DFT results

Li on Ga's site next to interstitial Li in wurtzite GaN (space group P63mc) (charge +1, spin 1, about Cs symmetry, nucleus: N with 4 Ga at 1.93 to 1.95 Å, 2.98 Å from the atom with the most spin, mean of 2 alike) was studied in DD-PBE0 on HSE06 geometries, where its isotropic ¹⁴N hyperfine coupling a equals 1.67 MHz, its axial ¹⁴N hyperfine coupling b (A∥ = a + 2b) equals 1.70 MHz, its quadrupole coupling eQVzz/h of ¹⁴N equals 0.41 MHz and its net spin on the atom (in its Voronoi cell) equals 0.061 electrons.
Within r²SCAN ΔSCF on HSE06 geometries, an O atom (bonded to 2 Zn at 2.04 to 2.12 Å, 1 Hf at 2.06 Å and 1 In at 2.34 Å; 2.3 Å from the defect's centre; 1.0 Å into the amorphous InGaZn4O7 from the interface) at an O vacancy (charge 0; 0.6 Å into the amorphous InGaZn4O7 from the interface) in a stack of amorphous InGaZn4O7 with an amorphous HfO2 overlayer (remark: atoms' shifts narrowly missed their lab check; one small model of the interface) is found to have a core-level O 1s binding-energy shift (relative to the mean line inside the amorphous InGaZn4O7 without the defect) of -0.72 eV.